First-principles data

compound & case & theory & remark & energy of the transition state relative to the gas-phase reactant [eV] \\
\hline
elementary step HCOOH* ⟶ CHOH* + O* on a Ru(10$\bar{1}$5) surface precovered with 4-isopropyltoluene at 0.6 nm⁻² & 1.69 nm² cell, cymene: p-cymene & RPBE//rev-vdW-DF2 & the barrier may be far too high, as the path may not begin at the reactant's lowest pose; the search may have missed a lower arrangement of the layer; any barrier to entering the layer is left out & 0.39 \\
the reaction Ir(CH2CHCH2)3* → Ir(CH2CHCH2)2(CH2CCH2)* + H* on Ir(211) precovered with 7.7 CO per nm² & 1.82 nm² cell & rev-vdW-DF2 & this method missed its lab check on clean surfaces' barriers; any barrier to entering the layer is left out & -1.59 \\